| Formula | Space group | System | Theory | Remark | Result | experiment |
|---|---|---|---|---|---|---|
| RhIrB2 | C2/m | (001) surface | r²SCAN | on (001), O next to B, H to Rh | r2SCAN energy of H2O fragments coadsorbed on neighboring sites -1.40 eV | - |
| Cr3BO6 | Pnma, #62 | - | r²SCAN | - | formation enthalpy -2.46 eV per atom | - |
| potassium gold oxide (KAuO) | I4/mmm, #139 | - | r²SCAN | - | cell volume per atom 21.6 Å³ per atom | - |
| PdGe2 | Pa-3 | (100) surface | r²SCAN+rVV10 | - | work function φ 4.44 eV | - |
| potassium magnesium mercury sulfide (K2MgHg2S4) | Ibam, #72 | - | HSE | - | calculated E_g^dir 3.25 eV | - |
| Ta5CN4 | Amm2 | (021) surface | r²SCAN | - | specific surface energy 3.10 J m-2 | - |
| indium telluride (InTe) | Cmcm, #63 | - | r²SCAN+rVV10 | - | formation enthalpy -0.33 eV per atom | InTe (I4/mcm): formation enthalpy = -17.2 kcal/mol, or -0.373 eV/atom (298 K) |
| lithium scandium hafnium nitride (Li2ScHfN3) | P2_1/m, #11 | - | r²SCAN | - | formation enthalpy -1.59 eV per atom | - |